First-principles data

At the DFT (r2SCAN) level, In2AlSb3 (I-4m2) shows a cell length a of 4.546 Å and a c-axis lattice parameter of 19.27 Å.
At the DFT (r2SCAN) level, Si substituting for As in In3P2As (Imm2) (11.1% Si) shows a cell length a of 4.212 Å, a unit-cell parameter b of 12.67 Å, a c-axis lattice parameter of 5.981 Å, a ⟨d_NN⟩ (dopant site, 4-fold coordination) of 2.564 Å and a relative change in volume per atom of -0.113 %.